Simulation summary

compound, space group, system, theory, computed band gap [eV], lab value
TaIrSi, F-43m, uniaxially strained by -1.5% along [111], DFT-HSE06, 1.43, -
Au2CdSnSeSTe2, Cm, -, DFT-HSE06, 0.52, -
ScBiS2, C2/c, -1.6% uniaxial strain along [010], DFT-HSE06, 0.00, -
IrRu3, Imm2, -, DFT-PBEsol, 0.00, -
Cd4Zn2Se5Te, P3m1, at 2 GPa, HISS+SOC, 0.78, -
Mg2Y2LuIn, P-3m1, -, OFR2, 0.00, -
InScAl3N5, R3m, lattice parameters set to InGaAl3N5 values, DFT-PBEsol, 1.63, -
GaAl6P4As3, R3m, "(11-20) biaxial strain, ε = +2%", DFT-HSE06, 1.85, -
SrBr2, Fm-3m, lattice parameters set to BaBr2 values, revPBE0, 5.74, -
NaLaHf2O6, R3, -, MS1, 4.63, -
Fr2K6Te3Se, Fmm2, -, DFT-PBEsol, 1.58, -
PdNiSn4, P4/mmm, at 6 GPa, DFT-HSE06, 0.00, -
MoAgNi2, Pmm2, lattice parameters set to MoRuNi2 values, DFT-HSE06, 0.00, -
SrLi2GeS2Se2, C2, -, rev-vdW-DF2, 1.61, -
RuO2, Pa-3, -, DFT-HSE06, 0.00, "RuO2 (rutile, P42/mnm): band gap 0 eV (metallic, no gap)"
NaAuF6, R-3m, at 1.5 GPa, M06, 5.39, -
Ga3PSb2, I-4m2, at 1 GPa, DFT-HSE06, 0.93, -
Sn3TeS2Se3, P3m1, -, v2-sregTM, 0.00, -
Cs2RbRhF6, R-3, shear strain of +1.5% between the [11-20] and [0001] directions, DFT-HSE06, 4.71, -
CuGa3P2Se2, P-4m2, -, DFT-HSE06, 1.59, -
SrLaLiSSe2, Cmcm, -, r²SCAN+SOC, 2.13, -
Y2ZnAl6, C2/m, -, HISS, 0.00, -
Sr2AlO3H, I4mm, -, HSE12s, 5.49, -
MoTe3S8, R-3m, -, DFT-HSE06, 0.00, -